DFT results

HSE06 ΔSCF on r2SCAN geometries gives an O atom (neighbours Ga at 1.89 Å (which has 4 O), In at 2.03 Å (4 O), Zn at 2.09 Å (4 O); 2.01 Å from the defect) at an O vacancy (charge 0; the missing O was bonded to 1 In, 2 Ga and 1 Zn; nearest metals Zn at 1.7 Å, Ga at 1.8 Å, Ga at 1.9 Å, In at 2.5 Å and Zn at 3.7 Å) in reduced-density amorphous InGaZnO4 (ρ = 5.24 g cm⁻³) (remark: not checked against measurements; a learned potential made the glass) a core-level O 1s binding-energy shift (relative to its element's mean in the defect-free film) of -0.32 eV.